Computed values

Calculations on Mg vacancy in Mg3BN3 (space group P4/mmm) (site 2h at 0.5 0.5 0.26) with HSE (remark: further charges may be stable) yield an ε(2-/-) − Ev of 0.75 eV and an Ec − ε(2-/-) of 0.51 eV.